{"compound": "pyrochlore yttrium iridate", "system": "Cl(O) (next to 2 Ir), 1 in 28", "method": "TM", "remark": "doubtful: it includes the strain energy of another functional's geometry", "substitution energy [eV]": 2.55}
{"compound": "Sc3Pt2Al", "space_group": "#12", "system": "Ga(Al), 1 in 6", "method": "DFT (r2SCAN)", "substitution energy [eV]": -0.25}
{"compound": "wolframite-type InVO4", "space_group": "P2/c", "system": "Pb substituting for In, 1 in 4", "method": "DFT (r2SCAN)", "substitution energy [eV]": 2.31}
{"compound": "Cd4Hg3S6Se", "space_group": "#1", "system": "Sb(S) (site 6 of 6), 1 in 12", "method": "r2SCAN+D3(BJ)-ATM", "remark": "doubtful: it includes the strain energy of another functional's geometry", "substitution energy [eV]": 2.18}
{"compound": "LiC2HO2", "space_group": "#2", "system": "N(O) (site 2 of 2), 1 in 16", "method": "SevenNet-l3i5 (machine-learned potential)", "substitution energy [eV]": 4.34}
{"compound": "HfNb3WC5", "space_group": "R3m", "system": "Ti substituting for W, 1 in 4", "method": "DFT (r2SCAN)", "substitution energy [eV]": -3.01}
{"compound": "scheelite-type calcium molybdate", "space_group": "#88", "system": "Cr(Ca), 1 in 4", "method": "r2SCAN+rVV10", "substitution energy [eV]": 4.93}
{"compound": "Ti3Ni4Si4", "space_group": "#12", "system": "Zr(Ti) (6-fold site), 1 in 9", "method": "DFT (r2SCAN)", "substitution energy [eV]": -0.66}
{"compound": "dicobalt boride", "space_group": "#140", "system": "Ta(Co), 1 in 16", "method": "hybrid DFT (HSE06)", "remark": "doubtful", "substitution energy [eV]": -1.23}
{"compound": "Pb3Hf2SnO9", "space_group": "#156", "system": "Au(Pb) (site 3 of 3), 1 in 9", "method": "hybrid DFT (HSE06)", "substitution energy [eV]": 4.36}
{"compound": "Ba2WO5", "space_group": "Pnma", "system": "V substituting for W, 1 in 4", "method": "DFT (r2SCAN)", "remark": "doubtful", "substitution energy [eV]": 1.93}
{"compound": "C40 molybdenum disilicide", "system": "Au(Si), 1 in 18", "method": "hybrid DFT (HSE06)", "remark": "doubtful: it includes the strain energy of another functional's geometry", "substitution energy [eV]": 2.32}
{"compound": "LaNi3Cu2", "space_group": "#191", "system": "Co(Cu), 1 in 12", "method": "SCAN+rVV10", "remark": "doubtful: it includes the strain energy of another functional's geometry", "substitution energy [eV]": 0.40}
{"compound": "Ir3RhAl4", "space_group": "#139", "system": "Zn(Al), 1 in 16", "method": "r2SCAN+SOC", "remark": "doubtful: it includes the strain energy of another functional's geometry", "substitution energy [eV]": 0.91}
{"compound": "NiB4", "space_group": "#166", "system": "Ga(B) (7-fold site), 1 in 52", "method": "r2SCAN+SOC", "substitution energy [eV]": 1.39}
{"compound": "Ca2Mg3Ga", "space_group": "#166", "system": "Sn(Ga), 1 in 4", "method": "optB86b-vdW", "remark": "doubtful: it includes the strain energy of another functional's geometry", "substitution energy [eV]": -0.50}